* the gas-phase dissociative ionization e⁻ + SiF3(SH) → SiF3⁺ + SH + 2 e⁻: CCSD(T)//ωB97X-D3(BJ) (remark: not checked against measurements) E_th (thermochemical, 0 K) 13.22 eV
* alpha-quartz GeO2, Mg_{i}: r2SCAN with HSE06 band edges (remark: a lower state may be missing; the host's gap may be too narrow; the carriers probably lie mostly on the host's atoms) (2+/0) defect level above the top of the valence band 3.96 eV, (2+/0) defect level below the bottom of the conduction band 1.52 eV
* neutral As atom interacting with a neutral Sb atom in vacuum, lowest electronic state found, relative to the separate atoms: scalar-relativistic MP2 (remark: not checked against measurements) interaction potential at an internuclear distance of 0.8 Å 502.8 eV, interaction potential at an internuclear distance of 0.9 Å 305.9 eV, interaction potential at an internuclear distance of 1 Å 189.0 eV, interaction potential at an internuclear distance of 1.1 Å 119.6 eV, interaction potential at an internuclear distance of 1.2 Å 77.04 eV, interaction potential at an internuclear distance of 1.3 Å 49.92 eV
* the gas-phase dissociative electron attachment e⁻ + AsOF2 → AsF2⁻ + O: B2GP-PLYP-D3(BJ)//ωB97X-D3(BJ) (remark: not checked against measurements) E_th (thermochemical, 0 K) 2.10 eV
* antipolar orthorhombic (Pbca) HfO2 with N on 3.12% of the anion sites and compensating vacancies on 1.56% of the O sites, stress-free, Hf32O61N2 cell: DFT-PBEsol (remark: not checked against measurements) shortest lattice parameter of the pseudocubic cell 4.996 Å, intermediate pseudocubic lattice constant 5.065 Å, length of the longest pseudocubic cell edge 5.215 Å
* the reaction Ni(iPr-dad)2* → Ni(CH3CH(CH3)NCHCHNC(CH3)CH3)(iPr-dad)* + H* on Ni/Si-terminated NiSi(111) precovered with 13.0 Si per nm², 1.54 nm² cell, iPr-dad: 1,4-diisopropyl-1,4-diazabutadiene: harmonic transition-state theory on RPBE//rev-vdW-DF2 (remark: the search may have missed a lower arrangement of the layer) log10 of the reactive sticking coefficient at 300 °C -19.8
* C adatom on free-standing monolayer 2H-WSe2: r2SCAN+rVV10 + SOC (remark: the same atoms are lower as another defect; such values missed their lab check) (0/-) defect level above the top of the valence band 1.53 eV, (0/-) defect level below the bottom of the conduction band -0.11 eV, vacuum-referenced (0/-1) charge transition level -3.56 eV
* InGaZnO4 quenched into the amorphous state at 270 K ps⁻¹, In atom (neighbours O at 2.12, 2.18, 2.22, 2.36 and 2.41 Å; H at 2.16 Å; nearest metal Ga at 2.93 Å; 2.11 Å from the defect) at an O vacancy holding one H (charge 0; as H on metal; the missing O was bonded to 1 In, 1 Ga and 2 Zn; nearest metals Zn at 1.7 Å, In at 2.1 Å, Ga at 2.3 Å, Zn at 2.4 Å and In at 3.4 Å): DFT-r2SCAN (remark: not checked against measurements; a learned potential made the glass; it may ionize in a larger cell; this method's Ga and In couplings were 30 to 70% too small in two measured radicals; the isotropic part lacks core polarization; this form is never the stable one in HSE06) ¹¹⁵In Fermi contact hyperfine coupling 1811 MHz, ¹¹⁵In A-tensor principal value (smallest by absolute value) 1759 MHz, ¹¹⁵In hyperfine coupling tensor principal component (intermediate in magnitude) 1761 MHz, ¹¹⁵In A-tensor principal value (largest by absolute value) 1914 MHz
* H2O_ads + O_ads → 2 OH_ads over NbSi2(10-12) with Si termination: harmonic transition-state theory on r2SCAN+rVV10//rev-vdW-DF2 (remark: the same calculation in rev-vdW-DF2 missed its lab check on barriers) log10 of the reverse rate coefficient in s⁻¹ per surface site at 300 °C, for unit coverages of the reacting species 5.4
* gaseous Ti(NMe2)3(OMe): PBE0-D3(BJ) dipole moment 0.46 D, HOMO eigenvalue -5.87 eV, computed frontier orbital energy gap 5.51 eV, zero point energy 750.6 kJ/mol, standard molar entropy at 298 K 602 J/(mol K), harmonic IR peak position of the most intense band 2968 cm⁻¹
* hcp Ru(0001) / melt-quenched TaN (thickness ≈ 15 Å) / hcp Ru(0001) trilayer, the lowest in energy of 3 small samples, listed from the bottom up, close-packed rows parallel: DFT-PBEsol (remark: the same calculation in r2SCAN missed its lab check; a learned potential made the glass) rigid W_sep at the weakest rigid cut 4.42 J m-2, W_sep (relaxed) at the weakest rigid cut 3.06 J m-2, rigid W_sep at the lower Ru/TaN interface 4.42 J m-2, rigid W_sep of the interface between TaN and upper Ru 5.64 J m-2
* Co (space group No. 225), F at a vacancy trap site, ferromagnetic, vacancies in equilibrium, under 1 bar of F2, if no compound forms: PBEsol on rescaled RPBE geometries (remark: not checked against measurements) log10 of the fluorine solubility (atoms per host atom) at 100 °C -14.4, log10 of the fluorine solubility (atoms per host atom) at 400 °C -9.1, log10 of the fluorine solubility (atoms per host atom) at 800 °C -6.6